## SiOF2 in P2_1
r2SCAN+rVV10 results
Si–F nearest-neighbor distance: 1.57 angstrom
Si–O nearest-neighbor distance: 1.60 angstrom

## C12H14Cl2N2OS in P-1
r2SCAN+rVV10 results
H–N nearest-neighbor distance: 1.02 angstrom
C–H nearest-neighbor distance: 1.08 angstrom
C–O nearest-neighbor distance: 1.23 angstrom
C–N nearest-neighbor distance: 1.34 angstrom
minimum C–C interatomic distance: 1.38 angstrom
C–S nearest-neighbor distance: 1.67 angstrom

## NaY2Se3 in Immm
r²SCAN results
Y–Se nearest-neighbor distance: 2.87 angstrom
Na–Se nearest-neighbor distance: 2.89 angstrom

## XeTe4O4F20 in P-1
r2SCAN+rVV10 results
Te–F nearest-neighbor distance: 1.83 angstrom
Te–O nearest-neighbor distance: 1.89 angstrom
Xe–O nearest-neighbor distance: 2.05 angstrom

## Gd3MgPdCd2Ga2 in Amm2
r²SCAN results
Mg–Pd nearest-neighbor distance: 2.74 angstrom
Cd–Ga nearest-neighbor distance: 2.82 angstrom
Gd–Pd nearest-neighbor distance: 2.98 angstrom

## Ca(SH)Br in P6_3mc
r2SCAN+rVV10 results
H–S nearest-neighbor distance: 1.34 angstrom
Ca–S nearest-neighbor distance: 2.78 angstrom
Ca–Br nearest-neighbor distance: 2.98 angstrom

## Tl2Pb2US6 in C2/m
r2SCAN+rVV10 results
U–S nearest-neighbor distance: 2.57 angstrom
Pb–S nearest-neighbor distance: 2.89 angstrom
Tl–S nearest-neighbor distance: 3.08 angstrom

## vanadocene (C10H10V)
r2SCAN+rVV10 results
C–H nearest-neighbor distance: 1.08 angstrom
V–C nearest-neighbor distance: 2.26 angstrom

## Sr3IrSb3 in C2/m
r2SCAN+rVV10 results
Ir–Sb nearest-neighbor distance: 2.60 angstrom
minimum Sb–Sb interatomic distance: 2.86 angstrom
Sr–Sb nearest-neighbor distance: 3.26 angstrom

## Zr3Ti2Al3 in P6_3/mcm
r²SCAN results
minimum Ti–Ti interatomic distance: 2.71 angstrom
Ti–Al nearest-neighbor distance: 2.81 angstrom
Zr–Al nearest-neighbor distance: 2.85 angstrom

## TiAs2 in Pnnm
r²SCAN results
minimum As–As interatomic distance: 2.55 angstrom
Ti–As nearest-neighbor distance: 2.62 angstrom

## CaScSb in I4/mmm
r2SCAN+rVV10 results
Sc–Sb nearest-neighbor distance: 3.07 angstrom
Ca–Sb nearest-neighbor distance: 3.22 angstrom

## V5Si2P in I4/mcm
r²SCAN results
minimum Si–Si interatomic distance: 2.30 angstrom
V–Si nearest-neighbor distance: 2.38 angstrom
V–P nearest-neighbor distance: 2.51 angstrom

## Sr2Au3Ga in Pmm2
r²SCAN results
Au–Ga nearest-neighbor distance: 2.56 angstrom
minimum Au–Au interatomic distance: 2.79 angstrom
Sr–Au nearest-neighbor distance: 3.25 angstrom

## USbN in P4/nmm
r²SCAN results
U–N nearest-neighbor distance: 2.26 angstrom
minimum Sb–Sb interatomic distance: 3.15 angstrom

## Ni3Ga7 in Im-3m
r²SCAN results
Ni–Ga nearest-neighbor distance: 2.44 angstrom

## BaAg2BiAs in P4/nmm
r2SCAN+rVV10 results
Ag–As nearest-neighbor distance: 2.55 angstrom
Ag–Bi nearest-neighbor distance: 2.98 angstrom
Ba–Ag nearest-neighbor distance: 3.48 angstrom

## Ba2PdAu in P4/mmm
r²SCAN results
Ba–Pd nearest-neighbor distance: 3.36 angstrom
Ba–Au nearest-neighbor distance: 3.44 angstrom

## ZrNiSi in Pnma
r²SCAN results
Ni–Si nearest-neighbor distance: 2.34 angstrom
Zr–Si nearest-neighbor distance: 2.72 angstrom

## RhCu2Au in P4/mmm
r²SCAN results
Rh–Cu nearest-neighbor distance: 2.56 angstrom
Cu–Au nearest-neighbor distance: 2.65 angstrom

## Ca2AuGa2 in C2/m
r²SCAN results
minimum Ga–Ga interatomic distance: 2.54 angstrom
Au–Ga nearest-neighbor distance: 2.61 angstrom
Ca–Au nearest-neighbor distance: 3.12 angstrom
Ca–Ga nearest-neighbor distance: 3.13 angstrom

## SrYAgSe3 in Pnma
r2SCAN+rVV10 results
Ag–Se nearest-neighbor distance: 2.59 angstrom
Y–Se nearest-neighbor distance: 2.90 angstrom
Sr–Se nearest-neighbor distance: 3.08 angstrom

## Ca3(PO4)2 in P21/c
r²SCAN results
P–O nearest-neighbor distance: 1.53 angstrom
Ca–O nearest-neighbor distance: 2.26 angstrom

## UPdCu4 in F-43m
r²SCAN results
minimum Cu–Cu interatomic distance: 2.47 angstrom
Pd–Cu nearest-neighbor distance: 2.92 angstrom
U–Cu nearest-neighbor distance: 2.92 angstrom

## RbTmGeTe3 in P21/m
r2SCAN+rVV10 results
Ge–Te nearest-neighbor distance: 2.66 angstrom
Tm–Te nearest-neighbor distance: 3.00 angstrom
Rb–Te nearest-neighbor distance: 3.61 angstrom

## HgSnBi2 in Pmmn
r2SCAN+rVV10 results
Hg–Bi nearest-neighbor distance: 3.09 angstrom
Sn–Bi nearest-neighbor distance: 3.09 angstrom

## Ca2AgZn4Ge3 in P-4m2
r²SCAN results
Zn–Ge nearest-neighbor distance: 2.43 angstrom
Ag–Zn nearest-neighbor distance: 2.58 angstrom
Ca–Ge nearest-neighbor distance: 3.18 angstrom

## AmMo2Si2C in P4/mmm
r²SCAN results
Mo–C nearest-neighbor distance: 2.10 angstrom
minimum Si–Si interatomic distance: 2.38 angstrom
Am–C nearest-neighbor distance: 2.70 angstrom

## Zr2MnIr3Si4 in P-4m2
r²SCAN results
Ir–Si nearest-neighbor distance: 2.34 angstrom
Mn–Si nearest-neighbor distance: 2.44 angstrom
Zr–Si nearest-neighbor distance: 2.89 angstrom

## Sc3VNi12 in P4/mmm
r²SCAN results
minimum Ni–Ni interatomic distance: 2.45 angstrom
V–Ni nearest-neighbor distance: 2.45 angstrom
Sc–Ni nearest-neighbor distance: 2.57 angstrom

## Rh3Ga in I4/mmm
r²SCAN results
Rh–Ga nearest-neighbor distance: 2.67 angstrom
minimum Rh–Rh interatomic distance: 2.67 angstrom

## NaLiNi(PO4)F in P2_1/c
r2SCAN+U results
P–O nearest-neighbor distance: 1.53 angstrom
Li–F nearest-neighbor distance: 1.90 angstrom
Ni–O nearest-neighbor distance: 2.03 angstrom
Na–O nearest-neighbor distance: 2.37 angstrom